Calculated properties

monoclinic ordered In0.75Ga0.25Te (Pm) / r2SCAN+rVV10 / conduction-band effective mass: 0.12 m₀
orthorhombic titanium silicide (TiSi) (Cmmm), (100)-oriented surface, 10.9 Å film / AM05 / workfunction: 3.81 eV
MoRu (P-6m2), (11-20) surface, 5.5 Å film / PBEsol / workfunction: 4.44 eV
monoclinic ordered Ge0.5Si0.5O2 (C2/m) / r2SCAN / volume: 9.4 A^3/atom
TiMo (Cmmm), (010) surface, 7.0 Å film / PBEsol (remark: doubtful: it includes the strain energy of another functional's geometry) / γ_surf: 2.54 J m-2
monoclinic GeSi2N4 (P21/m), (010)-oriented surface, 7.4 Å film / LDA / EA: 5.11 eV
γ-CuI (F-43m), (110)-oriented surface, 10.5 Å film / PBEsol / calculated smallest direct gap: 1.554 eV; vs lab value: bulk CuI (F-43m): band gap 2.95 eV (298 K)
trigonal NbZrCN (P3m1), (11-20)-oriented surface, 7.8 Å film / PBE / calculated band gap: 0.00 eV
trigonal TiNi3Al2 intermetallic (P-3m1), (11-20)-oriented surface, 6.1 Å film / PBEsol / γ_surf: 1.95 J m-2
trigonal MoTaSe3Te (P3m1) / r2SCAN (remark: doubtful) / average DOS within approximately ±0.4 eV of the Fermi level: 0.407 states/eV per atom
rhombohedral scandium indium gallium oxide (ScInGa2O6) (R3), substitutional lead impurity at the indium site, 1 in 4 / vdW-DF2 (remark: doubtful: it includes the strain energy of another functional's geometry) / ΔE_sub: 2.20 eV
tetragonal K2Na2H3Cl (I4/mmm) / RPBE (remark: doubtful: the cell and its end members may not have kept one structure) / alloy formation enthalpy from the P4/mmm parent compounds NaKCl2 and NaKH2: 38.82 meV/atom